Calculations on InAlP2:Cd (P-4m2, 12.5% of Al sites, [Cd] = 1.4×10²¹ cm⁻³) (neutral dopants arranged periodically in an ordered alloy, fixed undoped r2SCAN cell, without spin-orbit interaction) with HSE06 on r2SCAN geometries (remark: not checked against measurements; the band is ill-defined at some k-points) yield a Fermi level below the valence band edge of 0.214 eV and a Fermi level below the conduction band edge of 2.466 eV. With r2SCAN meta-GGA, we obtain for Si3Ge in the P-4m2 structure with 2.08% substitution of Si by Tl (7.5×10²⁰ cm⁻³) (long-range-ordered alloy, q = 0 dopant with periodic images, nearest neighbors 2 Si and 2 Ge, r2SCAN lattice of the undoped host, site point group mm2, no SOC) (remark: not checked against measurements; another form is close in energy, and other methods may prefer it) a Fermi level below the valence band edge (undoped host with as many holes in jellium) of 0.284 eV. With LAK on r2SCAN geometries, we obtain for Ge (Fd-3m) with Cd on 3.12% of the Ge sites (1.4×10²¹ cm⁻³) (periodic array of neutral dopants, at the undoped r2SCAN lattice, no spin-orbit coupling, conduction band edge taken at L) (remark: not checked against measurements) a Fermi level below the valence band edge (undoped host with as many holes in jellium) of 0.712 eV. Calculations on phosphorus-doped ZnSe (F-43m) with a dopant concentration of 3.4×10²⁰ atoms/cm³ (1.56% of the selenium replaced) (periodic neutral impurities, r2SCAN lattice of the undoped host, spin-orbit coupling neglected) with r2SCAN meta-GGA (remark: not checked against measurements) yield a Fermi level below the valence band edge (undoped host with as many holes in rigid bands) of 0.091 eV and a density of states at the Fermi level (undoped host with as many holes in rigid bands) of 5.7e+21 per eV per cm³. Calculations on carbon-doped AlAs (F-43m) with a dopant concentration of 6.8×10²⁰ atoms/cm³ (3.12% of the arsenic replaced) (periodic neutral impurities, r2SCAN lattice of the undoped host, spin-orbit coupling neglected) with TASK on r2SCAN geometries (remark: not checked against measurements) yield a Fermi level below the valence band edge (undoped host with as many holes in rigid bands) of 0.145 eV and a density of states at the Fermi level (undoped host with as many holes in rigid bands) of 6.9e+21 per eV per cm³. With LAK on r2SCAN geometries, we obtain for C-doped BP (F-43m, 6.25% of P sites substituted, 2.7×10²¹ cm⁻³) (periodic neutral impurities, r2SCAN lattice of the undoped host, spin-orbit coupling neglected) (remark: not checked against measurements) a Fermi level below the valence band edge of 0.552 eV and a Fermi level below the conduction band edge of 2.329 eV. Calculations on Zn-doped BAs (F-43m, 3.12% of B sites substituted, 1.1×10²¹ cm⁻³) (periodic neutral impurities, r2SCAN lattice of the undoped host, spin-orbit coupling neglected) with r2SCAN meta-GGA (remark: not checked against measurements) yield a Fermi level below the valence band edge (undoped host with as many holes in jellium) of 0.390 eV. Calculations on Mg-doped BP (F-43m, 3.12% of B sites substituted, 1.3×10²¹ cm⁻³) (periodic neutral impurities, r2SCAN lattice of the undoped host, spin-orbit coupling neglected) with TASK on r2SCAN geometries (remark: not checked against measurements) yield a Fermi level below the valence band edge of 0.299 eV and a Fermi level below the conduction band edge of 1.555 eV.